Simulation summary

We ran r²SCAN+rVV10//rev-vdW-DF2 on Ni(CH₂CHCH₂)₂ on the Si-terminated (111) surface of NiSi₂ (remark: the same calculation in rev-vdW-DF2 missed its lab check) and found that its adsorption energy (negative if bound) is -3.17 eV and its formation energy (against Ni(s), CH4(g) and H2(g)) is 4.89 eV. When CF2 adsorbed on a free monolayer of WS2 (coverage 0.72 per nm², intact) is calculated with rev-vdW-DF2//r²SCAN+rVV10 (remark: not checked against measurements), the adsorption energy (negative if bound) is -0.16 eV. We ran RPBE-D3//r²SCAN+rVV10 on Mo(CO)₆ on Si(111) terminated by one H atom per surface Si atom (coverage 0.87 × 10¹⁴ cm⁻², molecular state) (remark: not checked against measurements) and found that its adsorption energy (negative if bound) is -0.32 eV. We ran RPBE//rev-vdW-DF2 on Ni(tmeda)Cl2 adsorbed on Ni/Si-terminated NiSi(111) (tmeda: tetramethylethylenediamine) (remark: the same calculation in rev-vdW-DF2 missed its lab check; may be bound too weakly, as this method favours another spin) and found that its adsorption energy (negative if bound) is -0.49 eV and its formation energy (against Ni(s), CH4(g), NH3(g), HCl(g) and H2(g)) is 6.34 eV. We ran ωB97M-V//r²SCAN+rVV10 on GaCl₃(ads) on freestanding ML-MoS₂ (coverage 0.72 × 10¹⁴ cm⁻², molecular state) (remark: not checked against measurements; counts from the monomer, though the vapour can be largely dimers) and found that its adsorption energy (negative if bound) is -0.70 eV. We ran r²SCAN+rVV10//rev-vdW-DF2 on HCHO on δ-Ni₂Si(100), Ni-terminated, in the b < a < c axis setting (remark: the same calculation in rev-vdW-DF2 missed its lab check) and found that its adsorption energy (negative if bound) is -1.30 eV and its formation energy (against CH4(g), H2O(g) and H2(g)) is 1.31 eV. We ran rev-vdW-DF2//r²SCAN+rVV10 on Sn(NMe2)4 adsorbed on dried amorphous SiO2, with strained, exposed Si and 1.4 free OH per nm² (coverage 0.69 × 10¹⁴ cm⁻², molecular state) (remark: the same calculation in r2SCAN+rVV10 missed its lab check; one small patch, and a learned potential made the glass; the surface is metastable, as it has a lower form) and found that its adsorption energy (negative if bound) is -3.07 eV. We ran r²SCAN+rVV10 on CO₂ adsorbate on a distorted, bare cubic TaN(100) slab (coverage 0.65 × 10¹⁴ cm⁻², molecular state) (remark: this method missed its lab check; the thin slab distorts; the surface is metastable, as it has a lower form; a bond of the surface opens) and found that its adsorption energy (negative if bound) is -2.25 eV. When SiCl4 adsorbed on InP(100)-(2×2), ending in P dimers with one H each (coverage 0.72 per nm², intact) is calculated with r²SCAN+rVV10 (remark: not checked against measurements; at best metastable, as a reacted form is lower in r2SCAN+rVV10), the adsorption energy (negative if bound) is -0.48 eV. When SiH3(NMe2) adsorbed on bare wurtzite ZnO(10-10) (coverage 0.75 per nm², intact) is calculated with r²SCAN+rVV10 (remark: not checked against measurements; at best metastable, as a reacted form is lower in r2SCAN+rVV10), the adsorption energy (negative if bound) is -1.52 eV. We ran RPBE-D3//r²SCAN+rVV10 on HfCl4 adsorbed on Ge(100)-(2×1), with one SH and one H on each dimer, and every SH on the same side of the row (coverage 0.78 per nm², intact) (remark: not checked against measurements) and found that its adsorption energy (negative if bound) is -0.64 eV. When S adatom on amorphous Al₂O₃ with 7.2 OH/nm² (0.90/nm² coverage) is calculated with HSE06-D3//r²SCAN+rVV10 (remark: not checked against measurements; one small patch, and a learned potential made the glass; the surface is metastable, as it has a lower form; at best metastable, as a reacted form is lower in r2SCAN+rVV10), the adsorption energy (negative if bound) is -1.58 eV. We ran RPBE//rev-vdW-DF2 on Cl* on Rh(111) with 15.9 pre-adsorbed Si* per nm² (surface cell area 1.01 nm²) (remark: the same calculation in rev-vdW-DF2 missed its lab check on clean surfaces) and found that its adsorption energy (negative if bound) is -2.35 eV and its change in adsorption energy from the clean surface (positive if weaker) is 0.60 eV. We ran HSE06-D3//r²SCAN+rVV10 on SiMe3(NMe2) adsorbed on amorphous Si2N2O with 1.7 NH2, 3.4 OH and 3.4 NH per nm² (coverage 0.85 × 10¹⁴ cm⁻², molecular state) (remark: not checked against measurements; one small patch, and a learned potential made the glass; the surface is metastable, as it has a lower form) and found that its adsorption energy (negative if bound) is -0.86 eV. When the MoOCl₄/TiN(100) adsorption system with a bare substrate (coverage 0.86 × 10¹⁴ cm⁻², molecular state) is calculated with vdW-DF2 (remark: the same calculation in r2SCAN+rVV10 missed its lab check; partly dissociated, with a bond stretched by over 18%), the adsorption energy (negative if bound) is -4.86 eV. When CH₃ on Ir(111) with 13.6 preadsorbed F atoms per nm² (surface cell area 1.03 nm²) is calculated with r²SCAN+rVV10//rev-vdW-DF2 (remark: the same calculation in rev-vdW-DF2 missed its lab check on clean surfaces), the adsorption energy (negative if bound) is -2.49 eV and the change in adsorption energy from the clean surface (positive if weaker) is -0.33 eV. We ran optB88-vdW//rev-vdW-DF2 on Si3H8 adsorbed on Si-terminated MnP-type RhSi(011) (axes b < a < c) (remark: the same calculation in rev-vdW-DF2 missed its lab check; some starts fell apart, so it may be short-lived) and found that its adsorption energy (negative if bound) is -0.88 eV and its formation energy (against SiH4(g) and H2(g)) is -0.68 eV. When N₂O* on Pt(111) is calculated with rev-vdW-DF2 (remark: this method missed its lab check), the adsorption energy (negative if bound) is -0.20 eV and the formation energy (against NH3(g), H2O(g) and H2(g)) is 4.19 eV. When (3-aminopropyl)triethoxysilane adsorbed on bare Co(0001) (coverage 0.68 × 10¹⁴ cm⁻², molecular state) is calculated with rev-vdW-DF2 (remark: the same calculation in r2SCAN+rVV10 missed its lab check; at best metastable, as a reacted form is lower in r2SCAN+rVV10), the adsorption energy (negative if bound) is -1.84 eV. When Al(CH3)2I adsorbed on Cu(111) is calculated with RPBE//rev-vdW-DF2 (remark: the same calculation in rev-vdW-DF2 missed its lab check), the adsorption energy (negative if bound) is -0.48 eV and the formation energy (against Al(s), CH4(g), HI(g) and H2(g)) is -0.13 eV. We ran optB88-vdW//rev-vdW-DF2 on MoCl3 adsorbed on Si-terminated Mo3Si(110) (remark: the same calculation in rev-vdW-DF2 missed its lab check) and found that its adsorption energy (negative if bound) is -4.09 eV and its formation energy (against Mo(s), HCl(g) and H2(g)) is -3.30 eV. When cyclo[CH₂CH₂CH₂CHCH] adsorbate on the Si-terminated IrSi(011) facet (axes b < a < c) is calculated with r²SCAN+rVV10//rev-vdW-DF2 (remark: the same calculation in rev-vdW-DF2 missed its lab check), the adsorption energy (negative if bound) is -1.45 eV and the formation energy (against CH4(g) and H2(g)) is 3.97 eV. We ran RPBE//rev-vdW-DF2 on cyclo[C(CH2CH3)(SiH3)CHCHCHCH] adsorbed on Si-terminated CoSi2(111) (remark: the same calculation in rev-vdW-DF2 missed its lab check) and found that its adsorption energy (negative if bound) is 0.38 eV and its formation energy (against CH4(g), SiH4(g) and H2(g)) is 8.71 eV. When AlMe3 adsorbed on chlorinated monoclinic HfO2(-111), with 2.3 terminal Cl and 6.9 bridging Cl per nm² (coverage 0.76 per nm², intact) is calculated with RPA@PBEsol//r²SCAN+rVV10 (remark: not checked against measurements; counts from the monomer, though the vapour can be largely dimers), the adsorption energy (negative if bound) is -0.48 eV. When HCl adsorbed on graphite(0001) (coverage 0.77 × 10¹⁴ cm⁻², molecular state) is calculated with RPA@PBEsol//r²SCAN+rVV10 (remark: not checked against measurements), the adsorption energy (negative if bound) is -0.13 eV. When SiH2(NEt2)2 adsorbed on hydroxylated bixbyite Y2O3(111), with 3.1 bridging OH per nm² (coverage 0.52 × 10¹⁴ cm⁻², molecular state) is calculated with rev-vdW-DF2//r²SCAN+rVV10 (remark: not checked against measurements), the adsorption energy (negative if bound) is -1.63 eV. When Si(CH₃)₃(OC(CH₃)(CHC(CH₃)(O)))(ads) on Ni(111) is calculated with rev-vdW-DF2 (remark: this method missed its lab check), the adsorption energy (negative if bound) is -1.93 eV and the formation energy (against CH4(g), H2O(g), SiH4(g) and H2(g)) is 3.77 eV. When atomic Cl adsorbed on GaAs(100)-(2×2), ending in As dimers with one H each (0.78/nm² coverage) is calculated with ωB97M-V//r²SCAN+rVV10 (remark: not checked against measurements; a bond of the surface opens), the adsorption energy (negative if bound) is -2.11 eV and the adsorption energy (against half a free Cl2 molecule) is -0.86 eV. We ran rev-vdW-DF2 on atomic F adsorbed on Mo(110) precovered with 3.6 F per nm² (1.12 nm² cell) (remark: this method missed its lab check on clean surfaces) and found that its adsorption energy (negative if bound) is -5.27 eV and its change in adsorption energy from the clean surface (positive if weaker) is -0.09 eV. We ran r²SCAN+rVV10 on NF₃ on OH-terminated 4H-SiC(0001), all top-layer Si dangling bonds capped by OH (coverage 1.02 × 10¹⁴ cm⁻², molecular state) (remark: not checked against measurements; an idealized termination) and found that its adsorption energy (negative if bound) is -0.22 eV. When Mo(NtBu)2(NMe2)2 adsorbed on bare β-Mo2N(001) (coverage 0.69 × 10¹⁴ cm⁻², molecular state) is calculated with vdW-DF2 (remark: the same calculation in r2SCAN+rVV10 missed its lab check; the surface is metastable, as it has a lower form), the adsorption energy (negative if bound) is -3.40 eV. When TaCl₅ on the Al-terminated (110) surface of Al₃Ta is calculated with r²SCAN+rVV10//rev-vdW-DF2 (remark: the same calculation in rev-vdW-DF2 missed its lab check), the adsorption energy (negative if bound) is -2.57 eV and the formation energy (against Ta(s), HCl(g) and H2(g)) is -6.73 eV.